formula; theory; Au-I bond length to the leaving ligand in the reactant [Å]; total Wiberg-Mayer bond order to the leaving ligand; relaxed force constant of the bond that breaks [N/m]; net Bader charge on the leaving group in the reactant [e]; ΔE_elec for dissociation into unrelaxed fragments [kJ mol⁻¹]
gas-phase reaction AuI → Au + I; PBE0-D3(BJ); 2.487; 0.97; 199; -0.11; 253